First-principles data

| Crystal | System | Method | Remark | Result |
|---|---|---|---|---|
| amorphous oxide of Ga and Zn in the atomic ratio 1:5 | O atom (bonded to 4 Zn; 3.06 Å from the defect) at interstitial H (charge -1; as H on metal; nearest metals Zn at 1.6 Å, Ga at 2.6 Å, Zn at 2.7 Å, Zn at 3.0 Å and Ga at 3.0 Å) | LAK on r2SCAN geometries | such values missed their lab check; a learned potential made the glass; usually not the lowest form at this charge; includes a lasting rearrangement of the glass | NQCC C_Q for ¹⁷O -1.56 MHz |
| amorphous In-Ga-Zn oxide (In:Ga:Zn = 2:1:3) | O atom (bonded to 1 In, 1 Ga and 2 Zn; 3.02 Å from the defect) at interstitial H (charge -1; as H on metal; nearest metals Zn at 1.7 Å, Zn at 1.9 Å, Zn at 2.5 Å, Zn at 2.8 Å and Zn at 3.1 Å) | HSE06 on r2SCAN geometries | such values missed their lab check; a learned potential made the glass; usually not the lowest form at this charge; includes a lasting rearrangement of the glass | NQCC C_Q for ¹⁷O -2.07 MHz |
| amorphous In-Ga-Zn oxide (In:Ga:Zn = 1:1:4) | O atom (bonded to 1 In and 3 Zn at 1.96 to 2.09 Å), defect-free, quenched sample 6 | HSE06 on r2SCAN geometries | such values missed their lab check; a learned potential made the glass | NQCC C_Q for ¹⁷O -2.97 MHz |
| amorphous In-Zn oxide (In:Zn = 1:3) | O atom (bonded to 2 In and 2 Zn; 3.82 Å from the defect) at an O vacancy (charge +2; the missing O was bonded to 1 In and 3 Zn; nearest metals Zn at 2.3 Å, In at 2.3 Å, Zn at 2.6 Å, Zn at 2.7 Å and Zn at 2.7 Å) | r2SCAN | such values missed their lab check; a learned potential made the glass; the sign means little, as η is near 1 | NQCC C_Q for ¹⁷O 1.30 MHz; η_Q 0.92 |
| amorphous Ga-Zn oxide (Ga:Zn = 1:2) | O atom (bonded to 1 Ga and 3 Zn; 3.74 Å from the defect) at an O vacancy (charge +2; the missing O was bonded to 4 Zn; nearest metals Zn at 1.9 Å, Zn at 2.1 Å, Zn at 2.4 Å, Zn at 3.0 Å and Zn at 3.3 Å) | LAK on r2SCAN geometries | such values missed their lab check; a learned potential made the glass | NQCC C_Q for ¹⁷O 3.27 MHz |
| amorphous oxide of Ga and Zn in the atomic ratio 1:1 | O atom (bonded to 1 Ga and 2 Zn; 2.87 Å from the defect) at interstitial H (charge -1; as H on metal; nearest metals Zn at 1.6 Å, Zn at 2.2 Å, Zn at 2.4 Å, Zn at 2.8 Å and Ga at 2.8 Å) | HSE06 on r2SCAN geometries | such values missed their lab check; a learned potential made the glass; usually not the lowest form at this charge; includes a lasting rearrangement of the glass | NQCC C_Q for ¹⁷O -4.60 MHz |
| amorphous In-Ga oxide (In:Ga = 1:5) | O atom (bonded to 1 In and 3 Ga; 3.75 Å from the defect) at an O vacancy holding one H (charge +1; as H on metal; the missing O was bonded to 1 In and 2 Ga; nearest metals Ga at 2.0 Å, In at 2.1 Å, Ga at 3.0 Å, Ga at 3.1 Å and Ga at 3.6 Å) | r2SCAN | such values missed their lab check; a learned potential made the glass | NQCC C_Q for ¹⁷O -2.37 MHz; η_Q 0.25 |
| amorphous oxide of Ga and Zn in the atomic ratio 5:1 | O atom (bonded to 2 Ga and 1 Zn; 3.97 Å from the defect) at an O vacancy holding two H (charge 0; as two H on metals; the missing O was bonded to 3 Ga; nearest metals Ga at 1.7 Å, Ga at 1.9 Å, Ga at 2.0 Å, Ga at 3.2 Å and Zn at 3.2 Å) | r2SCAN | such values missed their lab check; a learned potential made the glass; includes a lasting rearrangement of the glass | NQCC C_Q for ¹⁷O 4.98 MHz; η_Q 0.19 |
| In-Ga-Zn oxide (amorphous, 1:4:1 metal atomic ratio) | O atom (bonded to 3 Ga; to 4 Ga without the defect; 3.89 Å from the defect) at interstitial H (charge -1; as H on metal; nearest metals Ga at 1.6 Å, Zn at 2.4 Å, Ga at 2.8 Å, Zn at 2.9 Å and Ga at 3.0 Å) | HSE06 on r2SCAN geometries | such values missed their lab check; a learned potential made the glass; usually not the lowest form at this charge | NQCC C_Q for ¹⁷O -4.39 MHz |
| amorphous oxide of In and Ga in the atomic ratio 1:2 | O atom (bonded to 2 In and 1 Ga at 1.80 to 2.16 Å), undefected host, quenched structure no. 4 | HSE06 on r2SCAN geometries | such values missed their lab check; a learned potential made the glass | NQCC C_Q for ¹⁷O 4.53 MHz |
| a-Ga2O3 | O atom (bonded to 3 Ga; 3.67 Å from the defect) at interstitial H (charge -1; as H on metal; nearest metals Ga at 1.7 Å, Ga at 1.8 Å, Ga at 2.6 Å, Ga at 2.9 Å and Ga at 3.2 Å) | HSE06 on r2SCAN geometries | such values missed their lab check; a learned potential made the glass; usually not the lowest form at this charge | NQCC C_Q for ¹⁷O 5.43 MHz |
| In-Ga-Zn oxide (amorphous, 2:1:2 metal atomic ratio) | O atom (bonded to 1 In and 3 Zn; 3.97 Å from the defect) at interstitial H (charge +1; as a hydroxyl; nearest metals Zn at 2.5 Å, Ga at 2.5 Å, Zn at 2.5 Å, In at 2.7 Å and In at 2.7 Å) | r2SCAN | such values missed their lab check; a learned potential made the glass; includes a lasting rearrangement of the glass | NQCC C_Q for ¹⁷O 3.21 MHz; η_Q 0.24 |
| In-Ga-Zn oxide (amorphous, 1:3:2 metal atomic ratio) | O atom (bonded to 1 Ga and 2 Zn; 2.66 Å from the defect) at an O vacancy holding one H (charge +1; as H on metal; the missing O was bonded to 2 Ga and 2 Zn; nearest metals Zn at 1.7 Å, Ga at 1.9 Å, Ga at 2.3 Å, Zn at 2.4 Å and Ga at 3.4 Å) | LAK on r2SCAN geometries | such values missed their lab check; a learned potential made the glass | NQCC C_Q for ¹⁷O -3.34 MHz |
| amorphous In-Ga-Zn oxide (In:Ga:Zn = 2:3:1) | O atom (bonded to 1 In and 2 Ga; 3.13 Å from the defect) at interstitial H (charge -1; as a hydroxyl; nearest metals In at 2.6 Å, Ga at 2.6 Å, In at 2.7 Å, Ga at 2.8 Å and In at 2.8 Å) | LAK on r2SCAN geometries | such values missed their lab check; a learned potential made the glass; metals trap two of the electrons, and in HSE06 such forms are almost never as stable as charge +1; includes a lasting rearrangement of the glass | NQCC C_Q for ¹⁷O 2.50 MHz |
| amorphous In-Zn oxide (In:Zn = 2:1) | O atom (bonded to 4 Zn; to 1 In and 3 Zn without the defect; 2.70 Å from the defect) at interstitial H (charge -1; as a hydroxyl; nearest metals Zn at 2.4 Å, Zn at 2.6 Å, In at 2.7 Å, In at 2.8 Å and In at 2.8 Å) | LAK on r2SCAN geometries | such values missed their lab check; a learned potential made the glass; it may ionize in a larger cell; metals trap two of the electrons, and in HSE06 such forms are almost never as stable as charge +1 | NQCC C_Q for ¹⁷O -2.26 MHz |
| amorphous oxide of In and Ga in the atomic ratio 3:1 | O atom (bonded to 3 In and 1 Ga; 3.16 Å from the defect) at interstitial H (charge +1; as a hydroxyl; nearest metals Ga at 2.5 Å, In at 2.5 Å, Ga at 2.7 Å, In at 2.7 Å and Ga at 3.0 Å) | LAK on r2SCAN geometries | such values missed their lab check; a learned potential made the glass; includes a lasting rearrangement of the glass | NQCC C_Q for ¹⁷O -1.73 MHz |